First-principles data

With r2SCAN meta-GGA, we obtain for the (211) surface of CaPt4Si2 (P42/mnm) a r2SCAN molecular adsorption energy of N2 of -0.27 eV. With r2SCAN+rVV10, we obtain for Y6CrGe2S14 (P1) a theoretical density of 4.09 g/cm^3, an energy relative to the most stable decomposition products of 5 meV/atom and a cohesive energy per atom of 5.30 eV atom⁻¹. Calculations on PrZnAl (#12) with r2SCAN meta-GGA yield a heat of formation of -0.47 eV atom⁻¹. Calculations on a Co interstitial (Co_i) in strontium orthostannate (#64) with the study of a defect (r2SCAN, against HSE06's band edges) yield a defect formation energy at mid-gap under the most favorable growth conditions of 1.89 eV and an interstitial formation energy at mid-gap (elemental reference) of 1.89 eV. Calculations on TiTa44B90 (#12) with r2SCAN meta-GGA yield a magnetic moment per atom of 0.00 Bohr magnetons per atom. Calculations on NbPdSi (#62) with DFT-LDA yield a magnetic moment per atom of 0.00 Bohr magnetons per atom. With r2SCAN meta-GGA, we obtain for SrCuScS3 (#63) a G of 34 GPa and a Young modulus of 87 GPa. Calculations on Rb2InGe4As7 (#8) with r2SCAN+rVV10 yield a magnetic moment per atom of 0.00 Bohr magnetons per atom. With r2SCAN+rVV10, we obtain for Ca16Mg7FeBi16 (#1) a heat of formation of -0.85 eV atom⁻¹. Calculations on niobium phosphide (#109) with r2SCAN+rVV10 yield a theoretical density of 6.48 g/cm^3, an energy relative to the most stable decomposition products of -166 meV/atom, a cohesive energy per atom of 6.29 eV atom⁻¹ and a DOS(EF) of 0.05 per eV per atom. In experiments on it, the density is 6.5 g/cm³ (tetragonal, 298 K). Calculations on the Ba4PtSn11O16(10-1) surface (#6) with r2SCAN meta-GGA (remark: may be polar) yield a surface formation energy of 0.42 J m⁻². With HSE06 hybrid DFT, we obtain for Ag2GaBS4 (#82) a calculated band gap Eg of 2.82 eV. Calculations on the (151) surface of LaAu4Ge2 (Cmmm) with r2SCAN meta-GGA yield a surface formation energy of 0.82 J m⁻². With RPBE, we obtain for the Mn2Fe3Al4(11-20) surface (#164) (slab: large) an Ead of H using RPBE of -0.63 eV. With r2SCAN meta-GGA, we obtain for the La5B4N9(010) surface (#57) a valence band maximum below the vacuum level of 3.18 eV. With r2SCAN meta-GGA, we obtain for a C interstitial (C_i) in NbGe (#198) a binding energy of a single interstitial C atom of -1.82 eV, a ΔV_rel(C_i) of 7.3 Å^3 and a change in total cell magnetisation on addition of one carbon atom of 0.00 μB.